DFT results

SevenNet-l3i5 (machine-learned potential) run on BaSrRhH5 in Imm2 finished: softest optical mode frequency at q = 0 (negative if unstable) = 84.94 1/cm
DFT-HSE06 run on BaSrSc4O8 in P-31m, trigonal finished: cell volume per atom = 16.7 Å³/atom
PET-OMat-S (machine-learned potential) run on MnCo2Al in Fm-3m finished: Voigt–Reuss–Hill shear modulus = 107.6 GPa, E_VRH = 275.7 GPa, elastic tensor component C11 = 303.2 GPa, elastic tensor component C12 = 162.4 GPa, elastic tensor component C44 = 143.1 GPa, polycrystalline Poisson's ratio ν (Hill average) = 0.281
PBEsol+DMFT run on TaFe6In in P4/mmm, tetragonal finished: maximum dynamically screened moment of a d shell in the paramagnetic state = 1.657 μ_B, maximum equal-time d-shell moment = 2.237 μ_B
HSE06+D3 run on ZrAs2O6F2 in P-3m1, trigonal, under uniaxial strain of -2.4% in the [0001] direction finished: calculated minimum vertical band gap = 5.847 eV, energy difference ΔE with respect to the unstrained lattice = 0.763 meV atom⁻¹, stress along the uniaxial loading direction (positive for tension) = -0.279 GPa
HISS+SOC run on ordered Hf0.8Zr0.2Se2, freestanding sheet, biaxially strained in plane by +0.75% finished: calculated minimum vertical band gap = 2.340 eV
WC run on SnMoS4 in Pmma (remark: doubtful: the cell's symmetry or starting geometry may have kept it from a lower structure) finished: cell volume per atom = 19.7 Å³/atom
DFT-r2SCAN run on bcc strontium, (111)-plane biaxial strain: +0.75% finished: DOS within ~0.2 eV of EF = 1.592 states/eV per atom, mean magnitude of the group velocity on the Fermi surface = 2.903 10⁵ m/s, energy difference ΔE with respect to the unstrained lattice = 0.498 meV atom⁻¹, mean biaxial stress (tension positive) = 0.201 GPa
MS-B86bl run on YLu2As3 in I4/mmm, tetragonal finished: DOS within ~0.2 eV of EF = 0.095 states/eV per atom
MS1 run on plumbic iodide in I-42m, tetragonal finished: calculated minimum vertical band gap = 0.957 eV
DFT-PBEsol run on W4Mo3 in I4/mmm, +2% uniaxial strain along [110] (remark: doubtful) finished: DOS within ~0.2 eV of EF = 0.497 states/eV per atom
SOGGA11 run on Sc4Pd4SnPb in P4/mbm, tetragonal finished: DOS within ~0.4 eV of EF = 0.510 states/eV per atom
DFT-r2SCAN run on Cd4SSeTe2 in C2/m, monoclinic finished: cell volume per atom = 24.9 Å³/atom
OFR2 run on epsilon-Pu in Im-3m (remark: not the ground state) finished: total magnetic moment per atom = 5.65 μ_B/atom
DFT (LDA) run on plutonium diselenide in P4/nmm, tetragonal finished: total magnetic moment per atom = 1.64 μ_B/atom
DFT-r2SCAN run on Au3TaTe4 in P-42m, tetragonal, (001)-plane biaxial strain: -1% finished: lattice parameter a = 6.104 angstrom, lattice parameter c = 6.123 angstrom, density = 9.332 g/cm^3, average nearest-neighbour interatomic distance = 2.716 angstrom, shortest Ta–neighbor distance in the first coordination shell = 2.651 angstrom, largest Ta–ligand distance in the first coordination shell = 3.062 angstrom